DFT results

K3Sr2NbO6 [Fddd], neutral Nb vacancy, Nb-rich
functional: r2SCAN
formation energy: 16.49 eV

Ba5(BO3)3Br [Pnma]
functional: r2SCAN+U ΔSCF, scaled to measurement
estimated E_abs (Ce³⁺, lowest 4f→5d): 3.60 eV

NiCuSb2 [Pmma], (011) surface plane
functional: RPBE
ΔE_ads(CO) at the RPBE level: -0.68 eV

Ni2V4MoO15 [C2/m]
functional: r2SCAN+U+rVV10
cell volume per atom: 11.2 Å^3/atom

BiCu2BS4 [I-4]
functional: HSE06
total magnetic moment per atom: 0.00 μB per atom

Ta8W8PtC8N7 [P-6m2]
functional: r2SCAN
calculated VBM–CBM gap: 0.00 eV

TmCoGa5 [P4/mmm], (113) surface plane, spin-restricted
functional: r2SCAN
workfunction: 4.20 eV

V6Mo5Ru [Immm], (011) surface plane
functional: r2SCAN
γ_surf: 3.27 J/m2